- BaHf(PO4)2 (P-3m1): r2SCAN meta-GGA shear modulus 45 GPa, Young's modulus 112 GPa
- C₁₆H₁₅N₃ (P1̄): r2SCAN+D4 shear modulus 4 GPa, Young's modulus 10 GPa
- PrKSiS₄ (P2₁): r2SCAN meta-GGA shear modulus 14 GPa, Young's modulus 35 GPa
- copper(II) iodate (P2₁/m): r2SCAN+rVV10 shear modulus 26 GPa, Young's modulus 64 GPa
- lead fluorosilicate (R3̄): r2SCAN meta-GGA shear modulus 12 GPa, Young's modulus 31 GPa
- Ag2HgSiTeS3 (Cm): r2SCAN+rVV10 shear modulus 15 GPa, Young's modulus 42 GPa
- CuDy₂RbSe₄ (Cmcm): r2SCAN meta-GGA shear modulus 29 GPa, Young's modulus 72 GPa
- Ti5GeSi2 (Cmcm): r2SCAN meta-GGA shear modulus 99 GPa, Young's modulus 241 GPa
- ZnAlON (Pmc21): r2SCAN meta-GGA shear modulus 79 GPa, Young's modulus 206 GPa
- PtFe₄ (I4/m): r2SCAN meta-GGA shear modulus 85 GPa, Young's modulus 224 GPa
- TiGe (Pnma): GGA-PBEsol shear modulus 80.7 GPa, Young's modulus 203 GPa
- TcCu₂I₆ (P2₁/c): r2SCAN meta-GGA shear modulus 4 GPa, Young's modulus 11 GPa
- C14 Zn₂Ti: r2SCAN meta-GGA shear modulus 79 GPa, Young's modulus 194 GPa
- TiHf₄C₅ (R3̄m): r2SCAN meta-GGA shear modulus 191 GPa, Young's modulus 455 GPa
- CoTi2O5 (Cmcm): r2SCAN+U shear modulus 70.3 GPa, Young's modulus 188 GPa
- TiZr₂N₂ (C2/m): r2SCAN meta-GGA shear modulus 123 GPa, Young's modulus 307 GPa
- arsenopyrite-type RuSbTe (P21/c): r2SCAN meta-GGA shear modulus 81 GPa, Young's modulus 197 GPa
- InVTi₂ (Fm3̄m): r2SCAN meta-GGA shear modulus 45 GPa, Young's modulus 118 GPa
- molybdenum sulfide selenide (P3̄m1): r2SCAN+rVV10 shear modulus 29 GPa, Young's modulus 74 GPa
- InSc (P4/mmm): r2SCAN meta-GGA shear modulus 39 GPa, Young's modulus 100 GPa
- Be₂Ti₃Si₃ (Cmcm): r2SCAN meta-GGA shear modulus 111 GPa, Young's modulus 266 GPa
- Cu₂FeO₅B ludwigite: r2SCAN+U shear modulus 56 GPa, Young's modulus 149 GPa
- A15 AuTi₃: r2SCAN meta-GGA shear modulus 76.6 GPa, Young's modulus 195 GPa
- Zn₃Te₂Se (Cc): r2SCAN+rVV10 shear modulus 27 GPa, Young's modulus 69 GPa
- Ti₅ON₄ (Immm): r2SCAN meta-GGA shear modulus 174 GPa, Young's modulus 432 GPa
- Ti4O3N (Pm-3m): r2SCAN meta-GGA shear modulus 110 GPa, Young's modulus 285 GPa
- BeNa₂B₂O₅ (C2/c): r2SCAN meta-GGA shear modulus 34 GPa, Young's modulus 86 GPa
- IrCa₂Ge₂ (C2/m): r2SCAN meta-GGA shear modulus 47 GPa, Young's modulus 116 GPa
- Co₁₂BaSi₆ (R3̄m), spin-restricted: r2SCAN meta-GGA shear modulus 76.7 GPa, Young's modulus 196 GPa
- Cr₂LaCaO₆ (Pmn2₁): r2SCAN+rVV10 shear modulus 97 GPa, Young's modulus 250 GPa
- Co2TiGe (Fm-3m): r2SCAN meta-GGA shear modulus 99 GPa, Young's modulus 256 GPa
- CaSc2H7 (I4/mmm): r2SCAN meta-GGA shear modulus 62 GPa, Young's modulus 148 GPa